We ran GGA-PBEsol on ordered Lu2Zr0.5Ti1.5O7 (space group R-3m, #166) and found that its E_form is -3.38 eV/atom.